We ran r²SCAN on HgCa2NaF8 [Pmmm] and found that its nearest neighbours (Hg–F) is 2.17 Å, its nearest neighbours (Ca–F) is 2.25 Å and its nearest neighbours (Na–F) is 2.42 Å.
When Mn2CaSrO6 [Cmmm] is calculated with r2SCAN+U, the nearest neighbours (Mn–O) is 1.87 Å, the nearest neighbours (Ca–O) is 2.47 Å and the nearest neighbours (Sr–O) is 2.53 Å.
We ran r2SCAN+rVV10 on CsK2PtO2 [Pnnm] and found that its mean Bader basin volume (Cs) is 35.0 Å³, its mean Bader basin volume (K) is 19.7 Å³, its mean Bader basin volume (Pt) is 33.2 Å³ and its mean Bader basin volume (O) is 16.9 Å³.
We ran r2SCAN+rVV10 on Th2KCs3Se6 [C2/m] and found that its calculated least direct gap is 2.02 eV and its calculated band gap with spin-orbit coupling is 1.94 eV.
We ran r2SCAN+U on LuMnO3 [Pnma] and found that its net moment is 0.80 μB per atom.
When InGeF3 [Cm] is calculated with r2SCAN+SOC, the valence spin splitting is 0.00 meV, the conduction spin splitting is 0.00 meV and the conduction spin splitting coefficient α is 0.09 eV Å.
When MnV3Sb2P6O24 [P1] is calculated with r2SCAN+U, the log moment slope with log volume is 0.00 and the hydrostatic bulk modulus is 55.7 GPa.
When BiPb2NaCl8 [P2/m] is calculated with r2SCAN+rVV10, the energy of formation is -1.46 eV per atom.